Computed values

According to r2SCAN, Sc4Ga3Sn in No. 25 has a modulus of elasticity in shear of 49.1 GPa, a Young's modulus E of 123 GPa, a Poisson's ratio of 0.25, a calculated density of 5.04 g/cm³, a bulk modulus B of 81.0 GPa and an A^U of 0.62.

At the r2SCAN level, HfOs2 in No. 194 shows a modulus of elasticity in shear of 97.5 GPa, a Young's modulus E of 263 GPa, a Poisson's ratio of 0.35, a calculated density of 18.7 g/cm³, a bulk modulus B of 290 GPa and an A^U of 0.16.

According to r2SCAN, PdAlO2 in No. 194 has a modulus of elasticity in shear of 104 GPa, a Young's modulus E of 268 GPa, a Poisson's ratio of 0.28, a calculated density of 6.63 g/cm³, a bulk modulus B of 202 GPa and an A^U of 1.9.

According to r2SCAN, CaBi2O4 in No. 74 has a modulus of elasticity in shear of 23.0 GPa, a Young's modulus E of 64.5 GPa, a Poisson's ratio of 0.40, a calculated density of 7.30 g/cm³, a bulk modulus B of 110 GPa and an A^U of 0.28.

According to r2SCAN, Ti4Pd3Al2 in No. 12 has a modulus of elasticity in shear of 46.6 GPa, a Young's modulus E of 126 GPa, a Poisson's ratio of 0.35, a calculated density of 6.73 g/cm³, a bulk modulus B of 141 GPa and an A^U of 6.2.

According to r2SCAN, ScZr2NiAu2Al3 in No. 38 has a modulus of elasticity in shear of 57.9 GPa, a Young's modulus E of 152 GPa, a Poisson's ratio of 0.31, a calculated density of 7.97 g/cm³, a bulk modulus B of 136 GPa and an A^U of 1.5.

At the r2SCAN level, BaSr2Al2Sn2 in No. 71 shows a modulus of elasticity in shear of 28.3 GPa, a Young's modulus E of 68.2 GPa, a Poisson's ratio of 0.20, a calculated density of 4.31 g/cm³, a bulk modulus B of 37.9 GPa and an A^U of 0.11.

At the r2SCAN+rVV10 level, Ga4BiAs3 in No. 215 shows a modulus of elasticity in shear of 39.3 GPa, a Young's modulus E of 98.0 GPa, a Poisson's ratio of 0.25, a calculated density of 6.02 g/cm³, a bulk modulus B of 64.3 GPa and an A^U of 0.42.

According to r2SCAN+U, BiCo2BP2O10 in No. 11 has a modulus of elasticity in shear of 58.0 GPa, a Young's modulus E of 149 GPa, a Poisson's ratio of 0.29, a calculated density of 5.31 g/cm³, a bulk modulus B of 116 GPa and an A^U of 0.81. In the lab, BiCo2BP2O10 (phase not stated) shows a density of 5.319 g/cm³ (single crystal, calculated from X-ray cell).

According to r2SCAN, KAu5 in No. 191 has a modulus of elasticity in shear of 29.7 GPa, a Young's modulus E of 80.5 GPa, a Poisson's ratio of 0.35, a calculated density of 13.3 g/cm³, a bulk modulus B of 85.9 GPa and an A^U of 0.36.

At the r2SCAN level, Ir2ZnAl in No. 225 shows a modulus of elasticity in shear of 124 GPa, a Young's modulus E of 319 GPa, a Poisson's ratio of 0.28, a calculated density of 14.7 g/cm³, a bulk modulus B of 245 GPa and an A^U of 0.07.

At the r2SCAN level, DyNi2Ge2 in No. 139 shows a modulus of elasticity in shear of 54.8 GPa, a Young's modulus E of 144 GPa, a Poisson's ratio of 0.32, a calculated density of 8.93 g/cm³, a bulk modulus B of 132 GPa and an A^U of 0.20.